DFT results

Formula  Symmetry  System  Theory  Remark  Result
antipolar orthorhombic (Pbca) HfO2 with In on 12.5% of the cation sites and Ta on 12.5% of the cation sites  -  stress-free, one quasi-random Hf24In4Ta4O64 cell  r²SCAN+rVV10  -  effective coordination number of In 6.7; mean bond length of In 2.199 Å; effective coordination number of Hf 6.8; mean bond length of Hf 2.133 Å; effective coordination number of Ta 6.7; mean bond length of Ta 2.047 Å
reaction RhCp(CO)2(g) + AlI3(g) + 1/2 H2(g) → RhAl(s) + CpH(g) + 2 CO(g) + 3/2 I2(g)  -  -  ωB97M(2) with measured sublimation enthalpies and rev-vdW-DF2's formation energy of the solid  the same calculation in ωB97M-V missed its lab check  reaction enthalpy at 298 K 2.06 eV
F⁺ fragment ion production via e⁻ + SiH2FCl → SiH2Cl + F⁺ + 2e⁻ in the gas phase  -  -  ωB97M-V//ωB97X-D3(BJ)  not checked against measurements  thermochemical threshold energy at 0 K 24.04 eV
gaseous MoCl3(OtBu)⁻  -  quartet, anion of: (tert-butoxo)trichloromolybdenum  ωB97X-D3(BJ)  -  largest Cl-Mo-O angle 123 degrees
a Ga dangling bond (backed by three As) near the interface of HfO2 on GaAs(110)  -  1.0 Å into the GaAs from interface 2, the lower (110) face of GaAs against HfO2, total charge 0, reaction: Ga• + H2 → Ga-H + H  LC-ωPBE  one path at one site in one model; the released atom ends up bonded, not free; not checked against measurements  energy of the initial state relative to the neutral dangling bond alone and H2 in the gas 0.33 eV; energy of the transition state relative to the neutral dangling bond alone and H2 in the gas 1.18 eV; energy of the final state relative to the neutral dangling bond alone and H2 in the gas -0.05 eV; reaction energy from separated reactants to separated products 1.21 eV
Ag  Fm-3m, cubic  substitutional Mo on the Ag site at the maximum of the generalized stacking fault energy (GSFE) curve for 1/6[11-2] slip on the (111) plane  r2SCAN  -  magnetic moment of Mo (on the site nearest the fault plane) 3.00 μB; magnetic moment of Mo (far from the fault) 2.91 μB
bare rutile TiO2(110)  -  ordered monolayer of the thiol C12H26S (R-SH → RS* + H*, R = dodecyl, H* on a surface anion), 5.23 molecules/nm², 2 per cell  rev-vdW-DF2  not checked against measurements; sensitive to the slab's thickness; not every molecule is bonded to the surface; protons moved, so the layer isn't quite the equation's product  reaction energy per molecule (from the uncoated surface and the gas, negative if favourable) -1.55 eV; reaction energy per area (from the uncoated surface and the gas, negative if favourable) -8.1 eV/nm²
one H atom captured in an O vacancy in a-InGaZnO_x (In:Ga:Zn = 3:1:2)  -  -  r2SCAN  a learned potential made the glass; not checked against measurements; leaves out levels buried in the valence band; some of its traps are shallow in r2SCAN, and may ionise in a larger cell  standard deviation over sites of the filled Kohn-Sham defect level (charge -1) 0.28 eV